Computed values

orthorhombic CuPtRhS4 (Imma) | DFT-r2SCAN | cohesive energy including spin-orbit coupling: 4.27 eV per atom